First-principles data

Formula; System; Functional; Remark; Result
substitutional palladium on an titanium site in a-Ti35Al15N50; averaged over sites; PBEsol on r²SCAN geometries; "not checked against measurements; a learned potential made the glass; some hops differ from the host atom's; only 1 site gave a value; sites were chosen for an easy hop of the host's atom"; "E_bind to an adjacent Ti vacancy (> 0 for attraction) -0.26 eV; excess activation energy of vacancy-mediated hopping over Ti's own (hop barrier difference less vacancy binding) 0.09 eV"
substitutional indium on an titanium site in a-Ti42C17N41; averaged over sites; PBEsol on r²SCAN geometries; "not checked against measurements; a learned potential made the glass; some hops differ from the host atom's; sites were chosen for an easy hop of the host's atom"; E_bind to an adjacent Ti vacancy (> 0 for attraction) 0.37 eV